Calculated properties

Q: What does PET-OMAD-S (machine-learned potential) give for a neutral Cu interstitial in rhombohedral GeSe (32-atom cell, Se-rich)?
A: The formation enthalpy is 1.0 eV.

Q: What does LDA give for In incorporated on the Sn sublattice in SnSi$_{3}$CGe$_{3}$ [Pmm2] (1 in 4)?
A: The electronic density of states near the Fermi level (within about 0.4 eV) is 0.148 states/eV per atom.

Task: estimate the rev-vdW-DF2 result for Mg incorporated on the Si sublattice (next to 3 C) in Si$_{3}$C [R3m] (1 in 21).
Answer: electronic density of states near the Fermi level (within about 0.4 eV) 0.146 states/eV per atom

Q: What does PBE give for a (11$\bar{2}$0) slab of ZrTaC$_{2}$ [R$\bar{3}$m] (4.8 Å film)?
A: The electronic density of states near the Fermi level (within about 0.2 eV) is 0.493 states/eV per atom.